compound, symmetry, system, theory, result
B2 ScAg, Pm-3m, -, LDA, computed band gap 0.00 eV
NaGaCr2O8, C2/m, +3.6% biaxial strain in the (100) plane, PET-MAD-S 1.6+D3(BJ) (machine-learned potential), strain energy per atom 12.08 meV per atom; average of the two in-plane principal stresses (tension taken as positive) 3.933 GPa